organosilicate glass (SiCOH) with two methyl groups to three Si (modelled as Si27C18O45H54), one Xe atom, at one cell's bottleneck, centred 1.54 Å from the nearest atom of the undisturbed glass, closest contact Xe to H 2.90 Å, at the transition state by r2SCAN+rVV10 (remark: the glass is a bond-switching model) => Bader charge of Xe 0.03 e, largest displacement of an atom of the glass 1.76 Å, strain energy of the glass 0.91 eV
TiN(111) with a mixed O/OH termination (O:OH = 2:1) filling all sites of the next N layer, Xe atom (no bond to the surface) of reacted XeF2 (split into Xe (with no bond to the surface) and 2 × F (on Ti)), areal coverage of 1.08 per square nanometer by r2SCAN on r2SCAN+rVV10 geometries (remark: an idealized termination; other products may be lower) => Bader charge of Xe (ground state) 0.03 e
densified amorphous SiO2, one Xe atom, at one cell's lowest site, centred 2.69 Å from the nearest atom of the undisturbed glass, closest contact Xe to O 3.01 Å, at rest by r2SCAN+rVV10 (remark: the glass is a bond-switching model) => Bader charge of Xe 0.06 e, largest displacement of an atom of the glass 0.38 Å, strain energy of the glass 0.35 eV
H-free a-SiO_xC_y with 9 at.% C (cell composition Si42C10O64), one Xe atom, saddle-point configuration at one model cell's migration bottleneck, inside a ring containing 10 Si, 1 C and 9 O, centre 2 Å from the nearest atom of the guest-free glass, minimum guest–host distance 2.75 Å (Xe–O) by r2SCAN+rVV10 (remark: the glass is a bond-switching model) => Bader charge of Xe 0.07 e, largest displacement of an atom of the glass 0.80 Å, strain energy of the glass 1.21 eV
fluorosilicate glass (SiOF) with 7 atomic percent fluorine (model composition Si36F8O68), one Xe atom, at the transition state in the bottleneck of one simulation cell, within a ring of 11 Si and 11 O, centered 2.09 Å from the nearest atom of the unperturbed glass, shortest contact Xe···O 2.99 Å by r2SCAN+rVV10 (remark: the glass is a bond-switching model) => Bader charge of Xe 0.06 e, largest displacement of an atom of the glass 1.10 Å, strain energy of the glass 0.99 eV
Si30C10O55H30 supercell representing OSG (SiCOH) with 1 terminal methyl per 3 Si, one Xe atom, energetically preferred site in one glass model, centered 2.72 Å from the nearest atom of the unperturbed network, closest approach Xe–H at 3.14 Å, guest at rest by r2SCAN+rVV10 (remark: the glass is a bond-switching model) => Bader charge of Xe 0.03 e, largest displacement of an atom of the glass 0.61 Å, strain energy of the glass 0.04 eV
hydrogenated amorphous silicon nitride (SiN:H) with 20% H (modelled as Si44N62H26), one Xe atom, at one cell's lowest site, centred 0.73 Å from the nearest atom of the undisturbed glass, closest contact Xe to H 2.42 Å, at rest by r2SCAN+rVV10 (remark: the glass is a bond-switching model; counted from a lower form of the glass) => Bader charge of Xe 0.04 e, largest displacement of an atom of the glass 3.97 Å, strain energy of the glass 0.32 eV
clean C54-TiSi2(001), Xe atom (bonded to Ti of the surface) of reacted XeF2 (split into Xe (on Ti) and 2 × F (on Ti)), areal coverage of 0.64 per square nanometer by r2SCAN on r2SCAN+rVV10 geometries (remark: the thin slab distorts; the surface is metastable, as it has a lower form; other products may be lower) => Bader charge of Xe (ground state) 0.02 e, Bader charge of Xe (with the core hole, counting its charge) 0.81 e, adsorbate's gain of Bader electrons with the core hole (which overstates the charge transfer) 0.25
a-SiOCN containing 11 at.% H (Si40O40N18C10H14 cell), one Xe atom, energetically preferred site in one glass model, centered 2.91 Å from the nearest atom of the unperturbed network, closest approach Xe–H at 2.91 Å, guest at rest by r2SCAN+rVV10 (remark: the glass is a bond-switching model) => Bader charge of Xe 0.04 e, largest displacement of an atom of the glass 0.02 Å, strain energy of the glass 0.00 eV
hydrogen-passivated Si(111) surface with one H per outermost Si atom, Xe atom (no bond to the surface) of reacted XeF2 (split into Xe (with no bond to the surface), F (on Si) and HF (with H from the slab, with no bond to the surface)), areal coverage of 0.87 per square nanometer by r2SCAN on r2SCAN+rVV10 geometries (remark: other products may be lower) => Bader charge of Xe (ground state) 0.01 e, Bader charge of Xe (with the core hole, counting its charge) 0.98 e, adsorbate's gain of Bader electrons with the core hole (which overstates the charge transfer) 0.05
amorphous SiO2 with one OH group per six Si atoms (Si36O75H6 model), one Xe atom, TS, bottleneck of a single cell, ring of 9 Si + 9 O, center 0.57 Å from nearest unperturbed host atom, min. contact Xe–H 2.67 Å by r2SCAN+rVV10 (remark: the glass is a bond-switching model) => Bader charge of Xe 0.07 e, largest displacement of an atom of the glass 2.21 Å, strain energy of the glass 1.97 eV, strain energy that stays once the gas is removed 0.13 eV
bare Co(0001), Xe atom (no bond to the surface) of reacted XeF2 (split into Xe (with no bond to the surface) and 2 × F (on Co)), coverage 1.19 per nm² by r2SCAN on r2SCAN+rVV10 geometries (remark: other products may be lower) => Bader charge of Xe (ground state) 0.03 e, Bader charge of Xe (with the core hole, counting its charge) 0.84 e, adsorbate's gain of Bader electrons with the core hole (which overstates the charge transfer) 0.25